First-principles data

GGA-PBE run on Bi₄Te₂Se [R3̄m], (112̄0) slab, d_slab = 8.8 Å finished: electron work function = 3.92 eV
GGA-PBE run on WPtNi [Imm2], (100) slab, d_slab = 4.1 Å finished: electron work function = 4.41 eV
GGA-PBEsol run on iridium oxide (IrO₂) [P4₂/mnm], (100) slab, d_slab = 4.5 Å finished: electron work function = 5.99 eV
LDA run on CoNi2Si6 [Immm], (100) surface, 3.8 Å film finished: electron work function = 4.73 eV
vdW-DF-C09 run on δ-WN [P-6m2], (11-20) surface, 7.1 Å film finished: electron work function = 4.39 eV [experiment: WN (phase not stated): work function = 5 eV (capacitor top electrode material)]
GGA-PBEsol run on Ta₂Ga₃, thin film exposing the (100) face, roughly 10 Å in thickness, a {310} face of the cubic parent, outermost gallium substituted with indium finished: electron work function = 4.16 eV
PW91 run on molybdenum digermanide (MoGe₂) [Pnma], (001) slab, d_slab = 17.1 Å finished: electron work function = 3.70 eV
LDA run on Nb₂W₂Mo [C2/m], (100) slab, d_slab = 6.5 Å finished: electron work function = 3.81 eV
GGA-PBEsol run on TiGeSi [C2/c], (001) slab, d_slab = 8.7 Å finished: electron work function = 3.91 eV
GGA-PBE run on TaNb₄N₅ [I4/m], (001) slab, d_slab = 4.3 Å finished: electron work function = 3.01 eV
BLYP run on nickel disilicide (NiSi₂), thin film exposing the (111) face, thickness t ≈ 9 Å finished: electron work function = 4.17 eV
LDA run on HfSn₂S₅Se, S-site P (P_S) (site 3 of 5) in a sheet, 20% P doping (remark: doubtful) finished: electron work function = 6.23 eV
rev-vdW-DF2 run on Pb₃CSe [P3m1], two-dimensional structure, 2-layer slab (remark: doubtful) finished: electron work function = 3.78 eV
r²SCAN run on VNi₂, thin film exposing the (001) face, ~8 Å thick, outermost Ni replaced by Ag finished: electron work function = 4.36 eV
r2SCAN+D3(BJ)-ATM run on NbSnS₄ [P2/m], two-dimensional structure, 3-layer slab finished: electron work function = 5.81 eV
LDA run on aluminum (Al), thin film exposing the (111) face, thickness t ≈ 12 Å finished: electron work function = 4.19 eV